Compound, Symmetry, System, experiment, Method, Result
KBiRu2O6, P4/mmm, -, -, DFT (PBE), V/N 12.5 Å³/atom
wurtzite indium(III) antimonide, -, at a pressure of 0.5 GPa, "InSb (F-43m) at ambient pressure: shear modulus 23 GPa (isotropic average); InSb (zincblende, F-43m) at ambient pressure: Young's modulus 61.9 GPa (isotropic polycrystal average)", MACE-MPA-0 (machine-learned potential), G_H 17.76 GPa; aggregate Young's modulus Y (VRH) 46.67 GPa; C11 66.14 GPa; C12 35.64 GPa; C13 23.66 GPa; C33 77.90 GPa
NbW2Mo, Cmm2, (010) in-plane biaxial strain of -2%, -, PET-MAD-S 1.6 (machine-learned potential), V/N 16.0 Å³/atom
RuCr2O6, P42/mnm, -, -, DFT (r2SCAN), magnetic moment 0.00 μB/atom
ordered CdS0.8Se0.2, R3m, -, -, DFT (r2SCAN), electron band mass 0.13 m₀
Hf2VN3, P-3m1, "+2.4% biaxial strain in the (11-20) plane, other dimensions held", -, DFT (PBEsol), computed electronic band gap 0.00 eV
HfZrV2Si4, Pm, -, -, PET-OMat-S (machine-learned potential), B_0 155 GPa
Ta2GeTe, Imm2, (010) in-plane biaxial strain of +1.5%, -, DFT (PBEsol), mean density of states in a window of roughly ±0.2 eV centred on E_F 0.248 states/eV per atom; mean carrier speed at the Fermi energy 3.851 10⁵ m/s; E_strained − E_unstrained 5.866 meV atom⁻¹; mean biaxial stress (tension positive) 3.282 GPa